Computed values

ZrPdGe2 (Pmc21, no. 26) by PBE → average DOS within approximately ±0.2 eV of the Fermi level 0.505 states/eV per atom
ZrMoP (P-62m, no. 189) by PBE → electronic DOS g(E_F) 0.437 states/eV per atom
CsKGe2Br6 (Pm), -2% uniaxial strain along [100] by PET-OMAD-S (machine-learned potential) → atomic volume 34 A^3/atom
LiV8O13 (P1) by r²SCAN → calculated band gap on the k-point mesh, which may exceed the true gap (0 if below 0.1 eV) 0.11 eV
alumina (Al2O3) (R3m, no. 160), uniaxial [11-20] strain of +0.75% by PBE → strain energy per atom 0.345 meV per atom, longitudinal stress in uniaxial tension (+) or compression (−) 1.754 GPa
Co3SeSn2S (R3m) by LDA → average DOS within approximately ±0.2 eV of the Fermi level 0.622 states/eV per atom, DOS spin polarization near E_F 20.94 %, largest local magnetic moment (spin contribution) 0.210 μB
AsPN2Cl4 (Cm, no. 8), +4.5% [010] uniaxial strain, lateral dimensions fixed by HSE06@PBE → calculated energy band gap 4.3 eV
GaAlBAs3 (P3m1) by LDA (remark: doubtful: it includes the strain energy of another functional's geometry) → formation enthalpy -0.1 eV/atom
Rb2CoSe2 (Ibam, no. 72) by PBEsol (remark: not the ground state) → atomic volume 30 A^3/atom
MgLaHg2 (Fm-3m) by RPBE → average DOS within approximately ±0.2 eV of the Fermi level 0.490 states/eV per atom, average Fermi velocity 7.192 10⁵ m/s
WMo2C3 (P-6m2, no. 187), uniaxial [1-100] strain of -1% by PET-MAD-S 1.6 (machine-learned potential) → strain energy per atom 1.500 meV per atom, longitudinal stress in uniaxial tension (+) or compression (−) -4.555 GPa
Y2InGaS6 (P-6m2) by MACE-MPA-0+D3(BJ) (machine-learned potential) → formation enthalpy -1.4 eV/atom